DFT results

Calculations on Fe5Sb3As (space group #44) with GGA-PBEsol yield a DOS within ~0.4 eV of EF of 0.878 states/eV per atom, a near-EF spin polarization of -33.68 %, a max. atomic spin moment ms of 2.115 μ_B and a ΔE_mix vs. Imm2 Fe5Sb4 and Imm2 Fe5As4 of 20.51 meV per atom.
With GGA-PBEsol, we obtain for neutral V_Mo (site 3 of 3) in Mo3TiHf2N6 (space group #1) (periodic cell with 36 atoms) a DOS within ~0.4 eV of EF of 0.323 states/eV per atom.
Calculations on CdTa5S12 (space group #157) (intermediate pair) with HSE06+D3(BJ) yield a DOS within ~0.4 eV of EF of 0.253 states/eV per atom.
With HSE06 hybrid DFT, we obtain for Au_Pd (site 1 of 2) in InPd2 (space group #62) (1 in every 16 substituted) a DOS within ~0.4 eV of EF of 0.291 states/eV per atom.
With GGA-PBEsol, we obtain for Cd substituting for Ti in MoSi2-type Ti2Pd (space group I4/mmm) (1 in 18) a DOS within ~0.4 eV of EF of 0.863 states/eV per atom.
With mBEEF, we obtain for Mn_W (site 1 of 2) in Mo2W2Ta3P7 (space group #156) (1 in every 6 substituted) a DOS within ~0.4 eV of EF of 0.355 states/eV per atom.
With r2SCAN meta-GGA, we obtain for Mo_Sb in PtSbSe (space group #156) (1 in every 9 substituted) a DOS within ~0.4 eV of EF of 0.369 states/eV per atom.
Calculations on Sn2NiCu3Ag2 (space group #25) with BLYP yield a DOS within ~0.4 eV of EF of 0.360 states/eV per atom.
With r2SCAN+rVV10, we obtain for BiAgNi6 (space group #123) a DOS within ~0.4 eV of EF of 0.918 states/eV per atom, a near-EF spin polarization of -51.58 % and a max. atomic spin moment ms of 0.436 μ_B.
Calculations on Al4Ag4Cu (space group #139) with r2SCAN meta-GGA yield a DOS within ~0.4 eV of EF of 0.270 states/eV per atom and a ΔE_mix vs. I4/mmm Cu5Al4 and I4/mmm Ag5Al4 of 40.79 meV per atom.
Calculations on Ca substituting for K in CsKIn2Pb2 (space group P4mm) (1 in 4) with HSE06 hybrid DFT (remark: doubtful) yield a DOS within ~0.4 eV of EF of 0.192 states/eV per atom.
With r2SCAN meta-GGA, we obtain for PuLa2B6C3 (space group #166) (remark: not the ground state) a DOS within ~0.4 eV of EF of 0.316 states/eV per atom, a near-EF spin polarization of 27.31 % and a max. atomic spin moment ms of 4.930 μ_B.